{"formula": "the gas-phase reaction [RuCp(CO)2]2 → 2 RuCp(CO)2", "xc": "a collision-limit estimate on ωB97M(2)//PBE0-D3(BJ)", "remark": "not checked against measurements", "log10 of an upper bound on the high-pressure rate constant in s⁻¹ (200 °C)": -6.3, "log10 of an upper bound on the high-pressure rate constant in s⁻¹ (300 °C)": -1.6, "log10 of an upper bound on the high-pressure rate constant in s⁻¹ (400 °C)": 1.7}
{"formula": "the gas-phase reaction SbH2(OMe) → SbH2 + OMe", "xc": "a collision-limit estimate on ωB97M(2)//PBE0-D3(BJ)", "remark": "not checked against measurements", "log10 of an upper bound on the high-pressure rate constant in s⁻¹ (200 °C)": -12.0, "log10 of an upper bound on the high-pressure rate constant in s⁻¹ (300 °C)": -6.8, "log10 of an upper bound on the high-pressure rate constant in s⁻¹ (400 °C)": -3.1}
{"formula": "the gas-phase reaction CoCl2(OH2) → CoCl2 + H2O", "xc": "a collision-limit estimate on ωB97M(2)//PBE0-D3(BJ)", "remark": "not checked against measurements", "log10 of an upper bound on the high-pressure rate constant in s⁻¹ (200 °C)": 8.7, "log10 of an upper bound on the high-pressure rate constant in s⁻¹ (300 °C)": 9.9, "log10 of an upper bound on the high-pressure rate constant in s⁻¹ (400 °C)": 10.7}
{"formula": "gas-phase reaction Pd(CO)2 → Pd(CO) + CO", "xc": "a collision-limit estimate on CCSD(T)//PBE0-D3(BJ)", "remark": "not checked against measurements", "log10 of an upper bound on the high-pressure rate constant in s⁻¹ (200 °C)": 1.8, "log10 of an upper bound on the high-pressure rate constant in s⁻¹ (300 °C)": 4.4, "log10 of an upper bound on the high-pressure rate constant in s⁻¹ (400 °C)": 6.2}
{"formula": "gas-phase reaction ReCp(CO)2(PH3) → ReCp(CO)(PH3) + CO", "xc": "a collision-limit estimate on CCSD(T)//PBE0-D3(BJ)", "remark": "not checked against measurements; a ground state's spin is unsure", "log10 of an upper bound on the high-pressure rate constant in s⁻¹ (200 °C)": -13.3, "log10 of an upper bound on the high-pressure rate constant in s⁻¹ (300 °C)": -7.7, "log10 of an upper bound on the high-pressure rate constant in s⁻¹ (400 °C)": -3.9}
{"formula": "gas-phase reaction Ru(C6H6)(C4H6) → Ru(C6H6) + butadiene", "case": "C4H6: butadiene", "xc": "a collision-limit estimate on CCSD(T)//PBE0-D3(BJ)", "remark": "not checked against measurements", "log10 of an upper bound on the high-pressure rate constant in s⁻¹ (200 °C)": -20.5, "log10 of an upper bound on the high-pressure rate constant in s⁻¹ (300 °C)": -13.4, "log10 of an upper bound on the high-pressure rate constant in s⁻¹ (400 °C)": -8.5}
{"formula": "the gas-phase reaction [Ti(SH)4]2 → 2 Ti(SH)4", "xc": "a collision-limit estimate on PBE0-D3(BJ)", "remark": "not checked against measurements", "log10 of an upper bound on the high-pressure rate constant in s⁻¹ (200 °C)": 9.9, "log10 of an upper bound on the high-pressure rate constant in s⁻¹ (300 °C)": 11.8}
{"formula": "the gas-phase reaction MoO(NH2)4 → MoO(NH2)3 + NH2", "xc": "a collision-limit estimate on ωB97M(2)//PBE0-D3(BJ)", "remark": "not checked against measurements", "log10 of an upper bound on the high-pressure rate constant in s⁻¹ (200 °C)": -5.0, "log10 of an upper bound on the high-pressure rate constant in s⁻¹ (300 °C)": -0.7, "log10 of an upper bound on the high-pressure rate constant in s⁻¹ (400 °C)": 2.3}
{"formula": "gas-phase reaction Cu(hfac)(OH2) → Cu(hfac) + H2O", "case": "hfac: hexafluoroacetylacetonato", "xc": "a collision-limit estimate on r2SCAN-D4//PBE0-D3(BJ)", "remark": "not checked against measurements", "log10 of an upper bound on the high-pressure rate constant in s⁻¹ (200 °C)": 6.2, "log10 of an upper bound on the high-pressure rate constant in s⁻¹ (300 °C)": 8.0, "log10 of an upper bound on the high-pressure rate constant in s⁻¹ (400 °C)": 9.3}
{"formula": "the gas-phase reaction SnMe2(NH2)2 → SnMe2(NH2) + NH2", "xc": "a collision-limit estimate on ωB97M-V//PBE0-D3(BJ)", "remark": "not checked against measurements", "log10 of an upper bound on the high-pressure rate constant in s⁻¹ (200 °C)": -16.5, "log10 of an upper bound on the high-pressure rate constant in s⁻¹ (300 °C)": -10.4, "log10 of an upper bound on the high-pressure rate constant in s⁻¹ (400 °C)": -6.1}
{"formula": "the gas-phase reaction Zr(NMe2)3(hmds) → Zr(NMe2)3 + hmds", "case": "hmds: bis(trimethylsilyl)amido", "xc": "a collision-limit estimate on PBE0-D3(BJ)", "remark": "not checked against measurements", "log10 of an upper bound on the high-pressure rate constant in s⁻¹ (200 °C)": -28.0, "log10 of an upper bound on the high-pressure rate constant in s⁻¹ (300 °C)": -19.4, "log10 of an upper bound on the high-pressure rate constant in s⁻¹ (400 °C)": -13.4}
{"formula": "gas-phase reaction MoO → Mo + O", "xc": "a collision-limit estimate on ωB97M-V//PBE0-D3(BJ)", "remark": "not checked against measurements", "log10 of an upper bound on the high-pressure rate constant in s⁻¹ (200 °C)": -39.8, "log10 of an upper bound on the high-pressure rate constant in s⁻¹ (300 °C)": -30.2, "log10 of an upper bound on the high-pressure rate constant in s⁻¹ (400 °C)": -23.5}
{"formula": "gas-phase reaction GaCl3(NMe3) → GaCl3 + NMe3", "xc": "a collision-limit estimate on ωB97M-V//PBE0-D3(BJ)", "remark": "not checked against measurements", "log10 of an upper bound on the high-pressure rate constant in s⁻¹ (200 °C)": 1.0, "log10 of an upper bound on the high-pressure rate constant in s⁻¹ (300 °C)": 4.1, "log10 of an upper bound on the high-pressure rate constant in s⁻¹ (400 °C)": 6.3}
{"formula": "gas-phase reaction ZnH(OMe) → ZnH + OMe", "xc": "a collision-limit estimate on ωB97M-V//PBE0-D3(BJ)", "remark": "not checked against measurements", "log10 of an upper bound on the high-pressure rate constant in s⁻¹ (200 °C)": -22.0, "log10 of an upper bound on the high-pressure rate constant in s⁻¹ (300 °C)": -15.1, "log10 of an upper bound on the high-pressure rate constant in s⁻¹ (400 °C)": -10.3}
{"formula": "gas-phase reaction SnCpCl3 → SnCl3 + Cp", "xc": "a collision-limit estimate on ωB97M(2)//PBE0-D3(BJ)", "remark": "not checked against measurements", "log10 of an upper bound on the high-pressure rate constant in s⁻¹ (200 °C)": -5.6, "log10 of an upper bound on the high-pressure rate constant in s⁻¹ (300 °C)": -1.2, "log10 of an upper bound on the high-pressure rate constant in s⁻¹ (400 °C)": 1.9}
{"formula": "the gas-phase reaction AlHI2 → AlI2 + H", "xc": "a collision-limit estimate on CCSD(T)//PBE0-D3(BJ)", "remark": "not checked against measurements", "log10 of an upper bound on the high-pressure rate constant in s⁻¹ (200 °C)": -20.5, "log10 of an upper bound on the high-pressure rate constant in s⁻¹ (300 °C)": -14.1, "log10 of an upper bound on the high-pressure rate constant in s⁻¹ (400 °C)": -9.5}
{"formula": "gas-phase reaction [IrCl(cod)]2 → 2 IrCl(cod)", "case": "cod: 1,5-cyclooctadiene", "xc": "a collision-limit estimate on r2SCAN-D4//PBE0-D3(BJ)", "remark": "not checked against measurements", "log10 of an upper bound on the high-pressure rate constant in s⁻¹ (200 °C)": -5.0, "log10 of an upper bound on the high-pressure rate constant in s⁻¹ (300 °C)": -0.4, "log10 of an upper bound on the high-pressure rate constant in s⁻¹ (400 °C)": 2.8}
{"formula": "gas-phase reaction NbCl4(NHMe) → NbCl4 + NHMe", "xc": "a collision-limit estimate on r2SCAN-D4//PBE0-D3(BJ)", "remark": "not checked against measurements", "log10 of an upper bound on the high-pressure rate constant in s⁻¹ (200 °C)": -9.1, "log10 of an upper bound on the high-pressure rate constant in s⁻¹ (300 °C)": -4.3, "log10 of an upper bound on the high-pressure rate constant in s⁻¹ (400 °C)": -0.8}
{"formula": "gas-phase reaction Rh(hfac)(cod) → Rh(hfac) + cod", "case": "cod: 1,5-cyclooctadiene, hfac: hexafluoroacetylacetonato", "xc": "a collision-limit estimate on ωB97M(2)//PBE0-D3(BJ)", "remark": "not checked against measurements; the functionals disagree widely; a ground state's spin is unsure", "log10 of an upper bound on the high-pressure rate constant in s⁻¹ (200 °C)": -24.1, "log10 of an upper bound on the high-pressure rate constant in s⁻¹ (300 °C)": -16.1, "log10 of an upper bound on the high-pressure rate constant in s⁻¹ (400 °C)": -10.5}
{"formula": "the gas-phase reaction V(O)H3 → V(O)H2 + H", "xc": "a collision-limit estimate on PBE0-D3(BJ)", "remark": "not checked against measurements", "log10 of an upper bound on the high-pressure rate constant in s⁻¹ (200 °C)": -4.2, "log10 of an upper bound on the high-pressure rate constant in s⁻¹ (300 °C)": -0.4, "log10 of an upper bound on the high-pressure rate constant in s⁻¹ (400 °C)": 2.2}
{"formula": "the gas-phase reaction ZnH(SiH3) → ZnH + SiH3", "xc": "a collision-limit estimate on r2SCAN-D4//PBE0-D3(BJ)", "remark": "not checked against measurements", "log10 of an upper bound on the high-pressure rate constant in s⁻¹ (200 °C)": -12.5, "log10 of an upper bound on the high-pressure rate constant in s⁻¹ (300 °C)": -7.3, "log10 of an upper bound on the high-pressure rate constant in s⁻¹ (400 °C)": -3.7}
{"formula": "gas-phase reaction Cu(hfac)2(NHMe2) → Cu(hfac)2 + HNMe2", "case": "hfac: hexafluoroacetylacetonato", "xc": "a collision-limit estimate on r2SCAN-D4//PBE0-D3(BJ)", "remark": "not checked against measurements", "log10 of an upper bound on the high-pressure rate constant in s⁻¹ (200 °C)": 9.3, "log10 of an upper bound on the high-pressure rate constant in s⁻¹ (300 °C)": 10.9, "log10 of an upper bound on the high-pressure rate constant in s⁻¹ (400 °C)": 12.0}
{"formula": "gas-phase reaction ZrMe(NMe2)3 → ZrMe(NMe2)2 + NMe2", "xc": "a collision-limit estimate on ωB97M-V//PBE0-D3(BJ)", "remark": "not checked against measurements", "log10 of an upper bound on the high-pressure rate constant in s⁻¹ (200 °C)": -21.6, "log10 of an upper bound on the high-pressure rate constant in s⁻¹ (300 °C)": -14.3, "log10 of an upper bound on the high-pressure rate constant in s⁻¹ (400 °C)": -9.2}
{"formula": "the gas-phase reaction Ir(iPr-amd)(C2H4)2 → Ir(iPr-amd)(C2H4) + C2H4", "case": "iPr-amd: N,N'-diisopropylacetamidinato", "xc": "a collision-limit estimate on ωB97M(2)//PBE0-D3(BJ)", "remark": "not checked against measurements", "log10 of an upper bound on the high-pressure rate constant in s⁻¹ (200 °C)": -3.4, "log10 of an upper bound on the high-pressure rate constant in s⁻¹ (300 °C)": 0.6, "log10 of an upper bound on the high-pressure rate constant in s⁻¹ (400 °C)": 3.4}